Sm6NpO12 in R-3, rhombohedral by r²SCAN (remark: 4f moments left out; the magnetic order is undecided) → maximum on-site magnetic moment 1.03 Bohr magnetons, magnetic polarization J 0.04 T, lowest energy among non-FM spin configurations, referenced to FM 0.0 meV per magnetic atom